formula & space group & system & functional & remark & result \\
\hline
In2Ga2PSb3 & R3m & - & GAM & - & density of states within about 0.2 eV of the Fermi energy 0.040 states/eV per atom \\
WMo & P42/mmc & - & optB88-vdW & - & density of states within about 0.2 eV of the Fermi energy 0.505 states/eV per atom \\
Hf2TeSeS8 & P-1 & - & HSE06+D3(BJ) & - & B_0 43 GPa \\
BaSrCuO2Se & I4/mmm & +1.5% biaxial strain in the (001) plane & PET-MAD-S 1.6 (machine-learned potential) & - & volume 19 A^3/atom \\
PtO2 & P-3m1 & on the lattice of NiO2 & vdW-DF3-opt1 & doubtful: it relaxed to a cell whose proportions differ from the given one's by over 8% & frequency of the lowest Γ-point optical mode (negative values denote imaginary frequencies) 581.3 cm⁻¹ \\
Al2AsSb & R3m & - & DFT-LDA & - & directional harmonic mean hole mass ⟨1/m_h*⟩⁻¹ 0.194 m_e \\
Ti2BiSb3 (titanium bismuth antimonide) & Fmm2 & - & BEEF-vdW & - & calculated energy gap 0.0 eV \\
In2AlN3 & P-3m1 & at 9 GPa & r2SCAN meta-GGA & - & frequency of the lowest Γ-point optical mode (negative values denote imaginary frequencies) 124.8 cm⁻¹; average κ_L at 300 K 13.76 W/(m·K); 300 K lattice thermal conductivity (LTC) transverse to the c axis 13.20 W/(m·K); κ_ph ∥ c at 300 K 14.86 W/(m·K); direction-averaged lattice contribution to the thermal conductivity at 300 K with every element isotopically pure 13.77 W/(m·K) \\